DFT results

Calculations on K₃Na₃VI₈ [No. 166] with r²SCAN+U+rVV10 yield a volume of 38.6 Å^3/atom.
Calculations on Pd8Bi2Se [Immm] with r2SCAN yield a volume of 17.6 Å^3/atom.
Calculations on Y₄NiCr₃O₁₂ [No. 2] with r²SCAN+U yield a volume of 10.9 Å^3/atom.
With r2SCAN, we obtain for BaCa2Pt2 [I4/mmm] a volume of 27.9 Å^3/atom.
With r2SCAN, we obtain for Mn3CoPt12 [P4/mmm] a volume of 14.8 Å^3/atom.
Calculations on TaNb₁₄Ru [No. 123] with r2SCAN yield a volume of 17.7 Å^3/atom.
Calculations on Fr₂Na₃Br₅ [No. 12] with r²SCAN+rVV10 yield a volume of 35.0 Å^3/atom.
Calculations on CsBa(BH4)3 [P21212] with r2SCAN yield a volume of 12.5 Å^3/atom.
Calculations on KHg₂RhF₈ [No. 10] with r2SCAN yield a volume of 14.3 Å^3/atom.
Calculations on Ca2ZnGa7 [P-4m2] with r2SCAN yield a volume of 19.4 Å^3/atom.
With r2SCAN, we obtain for CaRu(PO₄)₂ [No. 12] a volume of 12.2 Å^3/atom.
With r²SCAN+rVV10, we obtain for Ba2Rh2Ga [R-3m] a volume of 31.1 Å^3/atom.
With r²SCAN+rVV10, we obtain for RbCuZrTe₂S [No. 63] a volume of 26.9 Å^3/atom.
With r2SCAN, we obtain for K₂AuPuO₆ [No. 139] a volume of 15.5 Å^3/atom.
With r2SCAN, we obtain for MgCoSi [No. 62] a volume of 13.7 Å^3/atom.
With r2SCAN, we obtain for MgMoB4 [P6/mmm] a volume of 9.1 Å^3/atom.